[HSE06] SrCaCuO3 (Imm2, No. 44): calculated smallest valence-to-conduction band separation at the same k-point = 3.53 eV
[r2SCAN] AgCu(SO4)2 (R-3, No. 148): calculated smallest valence-to-conduction band separation at the same k-point = 0.54 eV
[r2SCAN] Ba2Zn3F10 (C2/m, No. 12): calculated smallest valence-to-conduction band separation at the same k-point = 5.35 eV
[r2SCAN] Ba9Nb2(N3)N9 (P-1, No. 2): calculated smallest valence-to-conduction band separation at the same k-point = 1.55 eV
[HSE06] Rb3LaPu2Se6 (C2/m, No. 12): calculated smallest valence-to-conduction band separation at the same k-point = 2.29 eV
[HSE06] Rb2P3 (Fddd, No. 70): calculated smallest valence-to-conduction band separation at the same k-point = 1.73 eV, calculated E_gap with SO coupling = 1.73 eV
[HSE06] Rb2NaCaBr5 (Cmc21, No. 36): calculated smallest valence-to-conduction band separation at the same k-point = 5.36 eV, calculated E_gap with SO coupling = 5.20 eV, calculated smallest same-k valence-to-conduction gap with SOC = 5.20 eV
[HSE06] C29H33BNO2P (P1, No. 1): calculated smallest valence-to-conduction band separation at the same k-point = 4.43 eV, calculated E_gap with SO coupling = 4.38 eV